DFT results

Q: What does optB88-vdW//rev-vdW-DF2 give for the reaction Ru(CH2CHCHCH2)(PhEt)* → Ru(CH2CHCHCH)(PhEt)* + H* on Ru(0001) precovered with 0.6 PhEt per nm² (1.59 nm² cell, PhEt: ethylbenzene) (remark: the same calculation in rev-vdW-DF2 missed its lab check on clean surfaces' barriers)?
A: The Ea from the adsorbed reactant is 0.43 eV and the ETS − E(gas-phase reactant) is -2.32 eV.

Q: What does optB88-vdW//rev-vdW-DF2 give for the reaction CH2C* → CH2* + C* on Co/Si-terminated CoSi(100) (remark: the same calculation in rev-vdW-DF2 missed its lab check)?
A: The Ea from the adsorbed reactant is 1.90 eV.

Q: What does r²SCAN+rVV10//rev-vdW-DF2 give for BH2Br* dissociation to BH2* + Br* at the (321) surface of molybdenum (remark: the same calculation in rev-vdW-DF2 missed its lab check)?
A: The Ea from the adsorbed reactant is 0.01 eV and the ETS − E(gas-phase reactant) is -3.21 eV.

Q: What does optB88-vdW//rev-vdW-DF2 give for N(CH3)2 ligand detachment from Ti(N(CH3)2)(NH3)* to give Ti(NH3)* and N(CH3)2* on the N/Ti termination of TiN(100) (remark: the same calculation in rev-vdW-DF2 missed its lab check; only an estimate, as no saddle converged; the top lies below the separated reactants or products)?
A: The Ea from the adsorbed reactant is 1.02 eV.

Task: estimate the RPBE//rev-vdW-DF2 result for the decomposition of the HF adsorbate to F and H adatoms on silicon-terminated tetragonal MoSi2(112) (remark: the surface itself rearranges).
Answer: Ea from the adsorbed reactant 0.49 eV and ETS − E(gas-phase reactant) 0.40 eV

Q: What does RPBE//rev-vdW-DF2 give for Al(CH3)2Cl(ads) → Al(CH3)Cl(ads) + CH3(ads) on θ-CuAl2(001) (Al termination, CH3 precoverage 6.8 nm⁻²) (lateral cell area: 1.46 nm²) (remark: the surface itself rearranges; the layer rearranges into a higher form than its reference, and a lower one may exist; the reactant is unbound in this method, so this means little)?
A: The Ea from the adsorbed reactant is 2.56 eV.

Task: estimate the r²SCAN+rVV10//rev-vdW-DF2 result for the reaction C2H4* → CH2CH* + H* on Si/Ti-terminated C54-TiSi2(131) (axes a < b < c) (remark: the same calculation in rev-vdW-DF2 missed its lab check; the barrier may be too low, as DFT didn't follow the whole path).
Answer: Ea from the adsorbed reactant 0.95 eV and ETS − E(gas-phase reactant) -0.56 eV

Q: What does rev-vdW-DF2 give for CH4* dissociation to CH3* + H* at the (211) surface of iridium (remark: this method missed its lab check)?
A: The Ea from the adsorbed reactant is 0.23 eV and the ETS − E(gas-phase reactant) is 0.01 eV.

Q: What does r²SCAN+rVV10//rev-vdW-DF2 give for C2H2* → CHC* + H* on the N-terminated ε-TaN(10-11) surface (remark: the same calculation in rev-vdW-DF2 missed its lab check)?
A: The Ea from the adsorbed reactant is 1.40 eV and the ETS − E(gas-phase reactant) is -2.56 eV.

Q: What does RPBE//rev-vdW-DF2 give for splitting of chemisorbed CH3CH2CH2 into adsorbed CH3CHCH2 and a hydrogen adatom on Si-terminated NbSi2(10-12)?
A: The Ea from the adsorbed reactant is 1.71 eV.

Q: What does r²SCAN+rVV10//rev-vdW-DF2 give for Si(CH3)(OC(CF3)(CHC(CF3)(O)))* → SiOC(CF3)(CHC(CF3)(O))* + CH3* on Cu(111) (remark: the same calculation in rev-vdW-DF2 missed its lab check)?
A: The Ea from the adsorbed reactant is 1.73 eV.

Q: What does rev-vdW-DF2 give for the dissociation of adsorbed MoO(OH)Br2 into adsorbed MoOBr2 and OH on the Si-terminated Mo3Si(110) surface (remark: this method missed its lab check)?
A: The Ea from the adsorbed reactant is 0.34 eV.